Computed values

PBE run on Be4PdZn [F-43m, No. 216], aluminum replacing zinc (AlZn), 1 in 4 finished: substitution energy = -0.55 eV
PET-OMat-S (machine-learned potential) run on Ga3SbS4 [I4/mmm], Mn substituting for Sb, 1 in 4 finished: substitution energy = -1.08 eV
LAK run on NaSnSb [P63mc, No. 186], tellurium replacing antimony (TeSb), 1 in 8 (remark: doubtful: it includes the strain energy of another functional's geometry) finished: substitution energy = 0.01 eV
MACE-MPA-0 (machine-learned potential) run on Ti6AlSiC4 [P-6m2, No. 187], boron replacing carbon (BC) (site 1 of 2), 1 in 16 finished: substitution energy = 1.46 eV
PBE run on SnGe7 [Amm2], Tl substituting for Sn, 1 in 4 finished: substitution energy = 1.01 eV
vdW-DF-C09 run on cubic Laves phase ZrV2, hafnium replacing zirconium (Hf_Zr), 1 in 8 (remark: doubtful: it includes the strain energy of another functional's geometry) finished: substitution energy = -0.02 eV
rev-vdW-DF2 run on Mo4S3Te5 [Pm, No. 6], arsenic replacing sulfur (AsS) (site 1 of 3), 1 in 6 finished: substitution energy = 1.78 eV
MACE-MPA-0+D3(BJ) (machine-learned potential) run on MgZn2O3 [P3m1, No. 156], lithium replacing magnesium (LiMg) (site 1 of 2), 1 in 6 finished: substitution energy = 2.34 eV
PBEsol run on In5AlN6 [P3m1, No. 156], carbon replacing nitrogen (CN) (site 6 of 6), 1 in 18 (remark: doubtful) finished: substitution energy = 3.19 eV
PBEsol run on Ta2O5 [Pbam, No. 55], zirconium replacing tantalum (ZrTa), 1 in 8 finished: substitution energy = 0.90 eV
PBE run on TiMo3N4 [P-6m2], Mn substituting for Mo (site 2 of 2), 1 in 12 (remark: doubtful: it includes the strain energy of another functional's geometry) finished: substitution energy = 0.67 eV
PBE run on B2 NiAl [Pm-3m, No. 221], cobalt replacing nickel (CoNi), 1 in 16 finished: substitution energy = 0.21 eV
PBEsol run on B1 CdS, zinc replacing cadmium (ZnCd), 1 in 16 finished: substitution energy = 0.13 eV
MACE-MPA-0 (machine-learned potential) run on TiSiO4 [Cmmm], Ga substituting for Ti, 1 in 4 finished: substitution energy = 4.77 eV
r2SCAN run on SiC [P3m1, No. 156], boron replacing carbon (BC) (site 4 of 5), 1 in 20 (remark: doubtful) finished: substitution energy = 2.38 eV
PBEsol run on Li2CuP [P63/mmc, No. 194], lead replacing lithium (PbLi), 1 in 16 (remark: doubtful: it includes the strain energy of another functional's geometry) finished: substitution energy = 2.90 eV